Calculated properties

Calculations on the band of the O-H stretch of hydrogen-bonded OH bonded to Si (one mode per cell) at the reacting site after the step Hf-O-H* + TiCl4 → Hf-O-TiCl3* + HCl (earlier: HfCl4 binds at O-H and loses Cl as HCl, then H2O replaces the grafted group's Cl with OH, releasing HCl (three times)) on α-cristobalite SiO2(101) with 4.9 single silanols per nm² (1.6 nm² cell) with rev-vdW-DF2 (remark: such values missed their lab check in r2SCAN+rVV10; the product may have lower forms) yield a harmonic wavenumber of 3385 cm^-1.
Calculations on the band of the O-H stretch of OH bonded to two Hf (one mode per cell) at the reacting site before the step O-H* + O-MoO2Cl* → (O)2MoO2* + HCl (earlier: MoO2Cl2 binds at O-H and loses Cl as HCl) on hydroxylated monoclinic HfO2(001), with 7.6 bridging OH per nm² (1.1 nm² cell) with r²SCAN+rVV10 (remark: such values missed their lab check in r2SCAN+rVV10) yield a harmonic wavenumber of 3833 cm^-1, a fundamental frequency in the Morse oscillator model of 3647 cm^-1 and an ω<sub>harm</sub> (D in place of H) of 2792 cm^-1.
With DFT-PBEsol, we obtain for the band of the antisymmetric C-H stretch of CH3 bonded to Al (10 modes per cell) at the reacting site after the step O-SiMe3* + Al2Me6 → O-Al2Me5* + SiMe4 (earlier: SiMe3(NMe2) binds at O-H and loses NMe2 as HNMe2) on hydroxylated alpha-Al<sub>2</sub>O<sub>3</sub> (0001) carrying 15.3 × 10¹⁴ bridging OH/cm² (1.4 nm² per periodic cell) (remark: such values missed their lab check in r2SCAN+rVV10; the product may have lower forms) an intensity-weighted centroid of the harmonic frequencies of 3008 cm^-1.
With r²SCAN+rVV10, we obtain for a gain peak (mostly the antisymmetric deformation of CH3 bonded to N; the higher in wavenumber of 2 such) in the infrared difference spectrum (after less before, reacting groups only, field normal to the surface, 20 cm-1 line width) of the step SiMe3(NMe2) → SiMe3* + NMe2* on clean β-Si<sub>3</sub>N<sub>4</sub>(0001) surface (1.5 nm² per periodic cell) (remark: such values missed their lab check in r2SCAN+rVV10; the product may have lower forms) a harmonic wavenumber of 1511 cm^-1.
Calculations on the band of the Si-H stretch of SiH bonded to three Si (the highest in wavenumber of 3 such; one mode per cell) at the reacting site after the step Si-H* + Ir(acac)3 → Si-Ir(acac)2* + Hacac on Si(100)-(2×1)-H phase with all dimers doubly occupied as H–Si–Si–H (1.2 nm² per periodic cell) with rev-vdW-DF2 (remark: the product may have lower forms) yield a harmonic wavenumber of 2190 cm^-1.